Simulation summary

According to r2SCAN+SOC, Ba2Ag4Zn2SiGe in Pmn21 (2 + 2 superlattice) has a volume of 22.9 Å³/atom.

At the PET-OMAD-S (machine-learned potential) level, Sc₂Ru in P4/mmm, #123 shows a bulk modulus of 81 GPa.

According to SG4, HfTiV₄Mo₂N₄ in Pmm2, #25 ((1,1) superlattice) (remark: doubtful: it includes the strain energy of another functional's geometry) has a formation energy of -0.87 eV/atom.

According to GGA-PBEsol, cobalt digermanide (CoGe₂) in I4/mcm, #140 has a volume of 13.5 Å³/atom.

According to r²SCAN, Pt2AgGa in P4/mmm has a calculated band gap of 0.00 eV.

According to HSE, Ti₂HfTaC₂N₂ in C2/m, #12 ((2,2) superlattice) has a density of states within about 0.4 eV of the Fermi level of 0.272 states/eV per atom.

At the HSEsol level, a sheet of TaSe2 shows a density of states within about 0.2 eV of the Fermi level of 0.491 states/eV per atom.

At the DFT-LDA level, Hf2ZrSnS7Te in Cm (1 + 1 superlattice) shows a density of states within about 0.4 eV of the Fermi level of 0.122 states/eV per atom.

According to GGA-PBEsol, RbHSO₃ in P1̄, #2 (remark: doubtful) has a hole mass (harmonic mean over directions) of 4.490 m_e.

At the MACE-MPA-0+D3(BJ) (machine-learned potential) level, a 2D sheet of zinc metastannate (ZnSnO₃) (bilayer, parallel stacking, O above subsurface O) shows a binding energy of the two layers of 0.463 J/m².

According to HSEsol, a sheet of CoSe (two layers, turned 180°, Se over Se) has a density of states within about 0.2 eV of the Fermi level of 0.581 states/eV per atom.

At the GGA-PBEsol level, CeSnO₄ in P4/nmm, #129 ((2,2) superlattice) shows an electron effective mass of 0.29 m_e.

According to rev-vdW-DF2, In₂AlGaSe₆ in R3m, #160 ((1,1) superlattice) has a volume of 25.9 Å³/atom.

According to r²SCAN, lithium metathioborate (LiBS₂) in I4̄2d, #122 has a hole mass (harmonic mean over directions) of 0.495 m_e and a median energy of the optical transitions of 7.288 eV.

According to HSE, Ta2WAl in P4/mmm has an elastic constant C33 of 358.7 GPa, an elastic constant C44 of 118.1 GPa, a Poisson's ratio (Hill average) of 0.297, a longitudinal speed of sound in a polycrystal of 4.929 km/s, a transverse speed of sound in a polycrystal of 2.650 km/s and an elastic Debye temperature of 344.3 K.

At the r²SCAN level, Ni₄BC in P3̄m1, #164 ((2,2) superlattice) shows a formation energy of 0.10 eV/atom.

According to v2-sregTM, MnCoRu₄Sb₂ in P4/mmm, #123 ((1,1) superlattice) has a density of states within about 0.4 eV of the Fermi level of 0.566 states/eV per atom, a spin polarisation near the Fermi level of 60.17 % and a largest spin moment on one atom of 3.423 μB.

According to PET-OMAD-S+D3(BJ) (machine-learned potential), In₂H₂SeS in P1, #1 ((1,1) superlattice) (remark: doubtful: it relaxed to a cell whose proportions differ from the given one's by over 8%) has a volume of 20.8 Å³/atom.

According to mBEEF, Hf2Nb2C2SeS in P-6m2 (1 + 1 superlattice) has a density of states within about 0.4 eV of the Fermi level of 0.339 states/eV per atom.

According to HSE, Ir2Sn2SeS in Pc (2 + 2 superlattice) has a formation energy of -0.54 eV/atom.

At the SCAN level, ScGaGeTe in P2/m (1 + 1 superlattice) shows a calculated band gap of 0.00 eV.

According to DFT-LDA, CaMg₂Se₃ in P3̄m1, #164 has a hole mass (harmonic mean over directions) of 0.365 m_e.

According to r²SCAN, TiNi2SiGe in I4mm (1 + 1 superlattice) has a density of 6.639 g/cm³, a mean distance to the nearest neighbour of 2.353 Å, a lattice constant a of 3.633 Å, a lattice constant c of 10.08 Å, a mean distance from Si to its 5 nearest neighbours of 2.241 Å and a mean distance from Ge to its 5 nearest neighbours of 2.320 Å.

At the HSE level, TmCd₃ in Pm3̄m, #221 shows a calculated band gap of 0.00 eV.